First-principles data

formula & space group & system & theory & remark & result \\
\hline
V-Co compound VCo3 & Pm-3m, cubic & bismuth incorporated on the vanadium sublattice (Bi_V), 1 out of 8 & r2SCAN & - & density of states within about 0.4 eV of the Fermi level 0.869 states/eV per atom \\
Cs3CrF6 & Fm-3m & - & DD-RSH-CAM & - & magnetic moment 0.3 μB per atom \\
Au-Sn-Bi compound AuSnBi & P3m1, trigonal & aluminum incorporated on the tin sublattice (Al_Sn), 1 out of 9 & MACE-MPA-0 (machine-learned potential) & - & substitution energy 0.2 eV \\
Cd3S2Se & Immm & neutral O interstitial, 30-atom cell, from the pure elements & HSE06 & doubtful: it includes the strain energy of another functional's geometry & formation energy -0.7 eV \\
Ca-Ga-Al compound CaGa2Al & Pnma, orthorhombic & neutral gallium interstitial (Ga_i), periodic cell with 32 atoms & r2SCAN & - & largest shift of a host atom 0.506 Å \\
LaSb2 (lanthanum diantimonide) & P4/nmm, tetragonal & - & r2SCAN & doubtful: it relaxed to a cell whose proportions differ from the given one's by over 8% & volume 31 Å³ per atom \\
barium lanthanum telluride (BaLaTe2) & R-3m, rhombohedral & (10-10) slab, 8.0 Å thick film & HSE06 & - & calculated band gap 0.0 eV \\
Ni-Fe compound Ni3Fe & P4/mmm, tetragonal & (110) slab, 7.0 Å thick film & r2SCAN & - & density of states within about 0.2 eV of the Fermi level 0.991 states/eV per atom; spin polarisation near the Fermi level -73.21 %; largest spin moment on one atom 3.295 μB \\